Task: estimate the HSE06 result for Y on Hf's site next to a vacancy of O in HfO2 (space group Pca21) (charge 0, spin 1/2, on the O site with 3 Hf at a mean 2.10 Å, about C1 symmetry, nucleus: O with 3 Hf at 2.02 to 2.21 Å, 4.02 Å from the atom with the most spin) (remark: the electron may be partly the host's own).
Answer: ¹⁷O A-tensor eigenvalue of smallest magnitude -6.43 MHz, ¹⁷O principal hyperfine coupling constant (middle by magnitude) -6.67 MHz, ¹⁷O principal hyperfine coupling constant (largest in magnitude) -13.0 MHz and core spin-polarisation contribution to A_iso(¹⁷O) 1.40 MHz

Q: What does scalar-relativistic r2SCAN give for an isolated system of one neutral lutetium atom and one neutral tantalum atom (lowest electronic state found, spin-unrestricted)?
A: The expectation value of S² at a separation of 1.5 Å is 1.01, the expectation value of S² at a separation of 1.6 Å is 1.01, the expectation value of S² at a separation of 1.8 Å is 1.01, the expectation value of S² at a separation of 2 Å is 2.04 and the expectation value of S² at a separation of 2.2 Å is 2.03.

Q: What does r2SCAN+rVV10 give for the etch step (*O)3Si(OH) + HF(g) → (*O)2SiF(OH) + *OH (HF breaking the Si-O back bond, with a neighbouring group of the surface as the proton's relay) on amorphous SiO₂ with an OH coverage of 4.1 nm⁻² (at a site where one Si atom starts bonded to O at 1.60, O at 1.63, O at 1.64, O at 1.64 Å, 1.45 nm² cell) (remark: this method missed its lab check on barriers; a higher saddle may lie on the way; a lower path may exist; one patch of a glass that a learned potential made; one site of one small amorphous model; the saddle covers only a later part of the step; the saddle covers only part of the step; the surface is metastable, as it has a lower form)?
A: The activation barrier in the reverse direction is 1.60 eV.

Task: estimate the rev-vdW-DF2 result for the band of the symmetric Co-N stretch of NH bonded to C and two Co (mixed with the motion of the slab's own bonds; one mode per cell) at the reacting site after the step aniline → NHPh* + H* (aniline dissociates at a bond to H) on uncovered (0001) face of cobalt (0.8 nm² cell) (remark: not checked against measurements; the product may have lower forms).
Answer: per-cell infrared absorption intensity for light polarized normal to the surface 0.8 km/mol

Q: What does DD-PBE0 on HSE06 geometries give for substitutional Se on the C site in 4H-silicon carbide (4H polytype, charge +1, spin 1/2, on the hexagonal site of C, about Cs symmetry, nucleus: C with 4 Si at 1.87 to 1.89 Å, 3.17 Å from the atom with the most spin) (remark: rough, as it's sensitive to the k-mesh)?
A: The isotropic ¹³C hyperfine coupling constant is 19.4 MHz and the ¹³C anisotropic hyperfine parameter b (A∥ = a + 2b) is 1.36 MHz.

Task: estimate the ωB97M-V with measured sublimation enthalpies result for the reaction Rh(CH2CHCHCH2)Cp(g) + 9 HCOOH(g) → Rh(s) + 18 CO(g) + 29/2 H2(g) (remark: this method missed its lab check).
Answer: enthalpy of reaction at 298 K 12.56 eV

Task: estimate the RPBE//r2SCAN+rVV10 result for the reaction YH2* + F* → Y vacancy + YH2F(g) at a top Y atom (originally bonded to 3 O and 3 F) on fluorinated bixbyite Y₂O₃(111), F areal density 3.1 × 10¹⁴ cm⁻² (1.94 nm² cell) (remark: not checked against measurements).
Answer: etch product desorption energy 6.38 eV

Q: What does r2SCAN molecular dynamics give for a knocked-on antimony atom in cubic aluminum antimonide (space group F4̄3m, No. 216) (bonded to 4 Al, 144-atom cell at 0 K, kicked along [1 0.08 0.09], 55° from pointing at a bonded neighbour, on a line that passes 1.6 Å from the Al atom 4.9 Å ahead)?
A: The peak kinetic energy of any non-PKA atom (6.91 eV recoil) is 0.7 eV, the peak kinetic energy of any non-PKA atom (8.29 eV recoil) is 0.8 eV, the peak kinetic energy of any non-PKA atom (9.95 eV recoil) is 1.2 eV, the peak kinetic energy of any non-PKA atom (11.9 eV recoil) is 1.6 eV, the peak kinetic energy of any non-PKA atom (13.1 eV recoil) is 0.9 eV and the peak kinetic energy of any non-PKA atom (14.3 eV recoil) is 0.9 eV.

Q: What does r²SCAN give for substitutional Os on the In site in bixbyite indium(III) oxide (space group Ia3̄, No. 206) (on the In site with 6 O neighbours at a mean 2.18 Å, net spin 3 μB at charge +2 and 2 μB at charge +1) (remark: such energies were too low in their lab check)?
A: The vertical photoionization energy for electron emission from charge state +1 is 0.75 eV.

Task: estimate the BEEF-vdW on rescaled rev-vdW-DF2 geometries result for Rh_Ti defect at a depth of 4.2 Å in Si-terminated C49-TiSi₂(021) (axes a < c < b) (remark: the same calculation in rev-vdW-DF2 missed its lab check on pure metals; the real surface would probably be partly covered by its own adatoms).
Answer: formation energy of substitutional Rh on the Ti site (referenced to the elemental solids) 1.71 eV and energy of the impurity at this site relative to the same kind of site 4.5 Å deep (negative means more stable here) 0.03 eV

Q: What does binary-encounter-Bethe (BEB) theory on G0W0 levels//ωB97X-D3(BJ) give for gaseous Fe(CO)3(SMe2) (name: tricarbonyl(dimethyl sulfide)iron) (remark: not checked against measurements; a ground state's spin is unsure)?
A: The rate coefficient for ionization by electron impact (Maxwell–Boltzmann distribution, k_BT_e = 2 eV) is 1e-15 m³/s, the rate coefficient for ionization by electron impact (Maxwell–Boltzmann distribution, k_BT_e = 3 eV) is 5.8e-15 m³/s, the rate coefficient for ionization by electron impact (Maxwell–Boltzmann distribution, k_BT_e = 5 eV) is 3.1e-14 m³/s and the rate coefficient for ionization by electron impact (Maxwell–Boltzmann distribution, k_BT_e = 10 eV) is 1.5e-13 m³/s.

Q: What does HSE06 ΔSCF give for a Si atom (bonded to 4 O at 1.61 to 1.67 Å; 2.6 Å from the defect's centre; 0.2 Å into the amorphous HfO2 from the interface) at interstitial H (charge +1; 0.9 Å into the amorphous SiO2 from the interface) in a stack of amorphous SiO₂ with an amorphous HfO₂ overlayer (remark: atoms' shifts narrowly missed their lab check; one small model of the interface; the frozen core made Si's shifts 12% too large in test molecules; includes this model's interface dipole)?
A: The ΔEB(Si 2p) referenced to the average line position inside the a-SiO₂ layer without the defect is 0.14 eV.

Q: What does r²SCAN give for Ge at the coincidence interface of Mo(110) with TiN(001) (substituting for Mo 3.2 Å from the interface plane, one solute atom per 0.84 nm², matched at 12:10 surface cells, rotated by 26.2°, TiN strained by -1.9% and -4.1%) (remark: not checked against measurements; an idealized interface, with no sites tried inside the TiN)?
A: The solute binding energy relative to a substitutional site in bulk Mo, negative if bound is -0.47 eV.

Task: estimate the r²SCAN result for an O atom (bonded to 1 In and 3 Zn; 2.65 Å from the defect) at an O vacancy with one H 2.9 Å away (charge -1; as H on metal; the missing O was bonded to 4 Zn; the metals nearest to the vacant site are Zn at 1.5 Å, Zn at 1.6 Å, Zn at 1.8 Å, Zn at 2.3 Å and Zn at 3.2 Å) in amorphous InZnO_x (In/Zn = 1/2) (remark: such values missed their lab check; a learned potential made the glass; it may ionize in a larger cell; metals trap two of the electrons, and in HSE06 such forms are almost never as stable as charge +1).
Answer: electric quadrupole coupling constant C_Q of the O-17 nucleus -2.39 MHz and ηQ 0.36

Task: estimate the LAK on r2SCAN geometries result for an O atom (bonded to 3 In; 3.11 Å from the defect) at an O vacancy holding one H (charge -1; as H on metal; the missing O was bonded to 1 In and 2 Ga; nearest metals In at 1.7 Å, Ga at 1.9 Å, Ga at 2.4 Å, In at 3.2 Å and Ga at 3.4 Å) in amorphous InGaO_x (In/Ga = 2/1) (remark: such values missed their lab check; a learned potential made the glass; it may ionize in a larger cell; metals trap two of the electrons, and in HSE06 such forms are almost never as stable as charge +1).
Answer: electric quadrupole coupling constant C_Q of the O-17 nucleus 4.08 MHz

Task: estimate the rev-vdW-DF2 result for OOH adsorbed on Ir(111) precovered with 1.9 (Cp) per nm² (1.61 nm² cell) (remark: an adsorbed state may be short-lived; the layer has a lower arrangement that the search missed).
Answer: d_min(O–Ir), adsorbate O to surface Ir 1.99 Å, d_O–O of the adsorbed species 1.47 Å and length of the O–H bond in the adsorbed state 1.00 Å

Task: estimate the harmonic transition-state theory on RPBE//rev-vdW-DF2 result for CH₃CH₂I* → CH₃CHI* + H* on Cp-precovered Mo(110) (2.3 Cp/nm²) (1.75 nm² cell) (remark: only an estimate, as no saddle converged; may be too fast, as any rise to the separated fragments isn't counted; a reactant or product has no intact minimum; further bonds break past the saddle).
Answer: log10 of the forward rate constant in s⁻¹ at 200 °C 4.1, log10 of the forward rate constant in s⁻¹ at 300 °C 5.5 and log10 of the forward rate constant in s⁻¹ at 400 °C 6.5

Task: estimate the HSE06 result for interstitial C near the interface of Al2O3 on 4H-SiC(0001) (4.4 Å into the 4H-SiC from interface 1, the Si face, (0001), of 4H-SiC against Al2O3, bonded to 1 C + 2 Si at charge +2, bonded to 1 C + 3 Si at charge -2) (remark: one site in one model; this method missed its lab check).
Answer: C1̄3 Fermi contact hyperfine constant A_iso of the most spin-polarized atom, charge state +1 24.4 MHz

Q: What does PBEsol give for O atoms randomly occupying interstitial sites in hexagonal vanadium disilicide (space group P6₂22, No. 180) (12.2 per 100 lattice sites, begun with parallel moments) (remark: the interstitials may not be on their most stable site)?
A: The site-averaged absolute magnetic moment is 0.00 Bohr magnetons and the largest local magnetic moment magnitude is 0.53 Bohr magnetons.

Q: What does LDA give for HfO₂:Ce (Pca2₁, Ce on 6.25% of cation sites) ((001) film at +3% biaxial strain, one quasi-random Hf30Ce2O64 cell, uniform polarization reversal with oxygen crossing the cation planes, through Pbcm) (remark: the same calculation in r2SCAN+rVV10 missed its lab check; real films switch at far lower fields)?
A: The Ec (intrinsic, max. path slope, forward) is 15.3 MV/cm and the theoretical intrinsic coercivity from the steepest slope of the polarization-reversal path, backward is 15.4 MV/cm.

Q: What does PBEsol give for H diffusion along the coincidence interface of Cu(111) with Ta-terminated WC-type TaN(0001) (matched at 4:3 surface cells, rotated by 30°, TaN strained by -0.6% and -0.6%) (remark: the same calculation in r2SCAN missed its lab check; an idealized interface)?
A: The energy difference between substitutional H and the most stable state of H there is 0.65 eV and the interstitial H energy relative to the most stable H site there is 0.00 eV.

Task: estimate the r2SCAN+rVV10 result for one H2 molecule in amorphous hydrogenated silicon-rich nitride (SiN:H) with 13 atomic percent hydrogen (simulation cell Si₅₂N₅₆H₁₆) (at one cell's bottleneck, in a ring of 7 Si and 5 N atoms, centred 1.3 Å from the nearest atom of the undisturbed glass, closest contact H to H 1.54 Å, at the transition state) (remark: the glass is a bond-switching model).
Answer: harmonic vibrational frequency of the guest's highest mode with the glass atoms frozen 4230 cm-1, harmonic vibrational frequency of the guest's 2nd highest mode with the glass atoms frozen 1220 cm-1, 3rd highest harmonic frequency from the guest-only partial Hessian 1000 cm-1, harmonic wavenumber ν̃ of the 4th highest guest mode in a rigid glass matrix 660 cm-1 and harmonic wavenumber ν̃ of the 5th highest guest mode in a rigid glass matrix 300 cm-1

Task: estimate the LC-ωPBE-D3(BJ)/SMD//B3LYP-D4 with no outer waters result for the aqueous equilibrium [Bi(C2H3O2)(H2O)6]²⁺ + C2H3O2⁻ ⇌ [Bi(C2H3O2)2(H2O)5]⁺ + H2O (ligand, in any protonation state: acetate) (remark: the same calculation in ωB97M-V/SMD missed its lab check; the method's mean absolute error on like measurements is 10.4 log units).
Answer: log₁₀ K_bind (25 °C) 7.6

Task: estimate the RPBE//rev-vdW-DF2 result for Al(C₂H₅)₃/NiAl(110) (Al/Ni termination, acac precoverage 1.2 × 10¹⁴ cm⁻²) (1.64 nm² cell, acac: acetylacetonate) (remark: the same calculation in rev-vdW-DF2 missed its lab check on clean surfaces).
Answer: chemisorption or physisorption energy (negative if bound) 0.54 eV

Task: estimate the HISS result for substitutional C on the Si site paired with a N vacancy defect in beta-silicon nitride (space group P6₃/m, No. 176) (on the N site with 3 Si neighbours at a mean 1.73 Å, net spin 1 μB at charge +2 and 0 μB at charge +1) (remark: one charge is never the lowest (negative U); such values missed their lab check).
Answer: vertical emission energy for radiative electron capture at charge state +2 3.83 eV and vertical optical ionization energy, hole to the valence band, initial charge state +2 2.80 eV

Q: What does r²SCAN give for substitutional vanadium on the Si site in orthorhombic zirconium disilicide (space group Cmcm, No. 63) (the lowest of the inequivalent sites, rich limits set by the pure elements or spontaneous vacancies, ignoring other compounds) (remark: not checked against measurements)?
A: The dissolution energy of V from bulk V (Zr-rich) is 0.25 eV and the dissolution energy of V from bulk V (Si-rich) is 1.04 eV.

Q: What does HSE06//r2SCAN+rVV10 give for rutile GeO₂ with 3.7 substitutions per nm² (2 Br for one O) on its originally clean (110) facet (1.07 nm² cell) (remark: a rebuilt layer, which a real surface needn't reach; sensitive to the slab's thickness; this coverage is unstable against its neighbours, or a lower structure was missed)?
A: The E_VBM − E_vac for the upper half of the slab is -7.73 eV and the conduction band minimum of the slab's upper half relative to vacuum is -4.97 eV.

Task: estimate the rev-vdW-DF2 result for an ordered monolayer of the amine C12H27N (R-NH2 → RNH2*, R = dodecyl) on clean Ni(111) single-crystal surface (4.81 molecules per nm², 1 per cell) (remark: this kind of calculation missed its lab check; such tilts were far too large).
Answer: tail-group tilt (from surface normal) 31 °

Task: estimate the PBEsol + non-self-consistent spin-orbit coupling on rescaled r2SCAN geometries result for an isolated 1.2 nm thick (101̄0) slab of hexagonal niobium disilicide (space group P6₂22, No. 180) (17 atomic layers, both faces Si-terminated and cut 0.66 Å above the next Si layer).
Answer: g(EF), electronic density of states per atom at the Fermi level 0.581 states/(eV atom)

Task: estimate the DD-r2SCAN result for substitutional Ca on the Ga site paired with substitutional Ca on the Ga site in alpha-gallium nitride (in its lowest form at each charge) (remark: the pair may not be bound; not checked against measurements).
Answer: transition level ε(-/2-) measured from the VBM 1.58 eV, dε(-1/-2)/dP, referenced to the VBM 3 meV/GPa and linear pressure coefficient of E_CBM − ε(-1/-2) 35 meV/GPa

Q: What does HSE06 give for substitutional Pt paired with substitutional Sn in diamond cubic silicon (space group Fd3̄m, No. 227) (charge +1, spin 1/2, about Cs symmetry, nucleus: Si with 4 Si at 2.35 Å, 3.76 Å from the atom with the most spin, mean of 2 alike)?
A: The site spin magnetisation (Voronoi-cell integration) is 0.029 electrons, the local s-channel spin population (PAW-sphere projection) is 0.002 electrons, the p-projected spin magnetization within the atom's PAW sphere is 0.012 electrons and the integrated d spin density inside the atomic PAW sphere is 0.001 electrons.

Task: estimate the r2SCAN-D4//ωB97X-D3(BJ) result for the gas-phase proton-transfer reaction IrF₅I + HI → IrF₄I₂ + HF (remark: the same calculation in ωB97M-V missed its lab check on activation energies; strong spin-orbit coupling is left out).
Answer: H(TS) − H(separated reactants) at 298 K, quartet path, step 2 of 2 -6.4 kJ mol⁻¹